Computed values

* Sc<sub>6</sub>GaC<sub>2</sub>Bi (P4/mmm, #123), +1% [001] uniaxial strain: PET-MAD-S 1.6 (machine-learned potential) mean atomic volume 18 Å³/atom
* HfTi<sub>2</sub>CN<sub>2</sub> (Imm2, #44): PET-MAD-S 1.6 (machine-learned potential) mean atomic volume 11 Å³/atom
* sodium gold bromide NaAuBr<sub>2</sub> (R-3m, #166), under 1 GPa: PET-OMat-S (machine-learned potential) mean atomic volume 25 Å³/atom
* lithium palladium iron oxide LiPd<sub>2</sub>FeO<sub>4</sub> (C2/m, #12), +2% (010) biaxial strain: PBEsol mean atomic volume 10 Å³/atom